formula & case & theory & remark & oxygen-17 quadrupolar coupling C_Q [MHz] \\
\hline
amorphous InGaZnO₄ cooled from the melt at 3 K/ps & O atom (bonded to 2 In and 2 Zn at 2.00 to 2.24 Å), defect-free, melt-quenched sample 4 & LAK on r2SCAN geometries & such values missed their lab check; a learned potential made the glass & -1.88 \\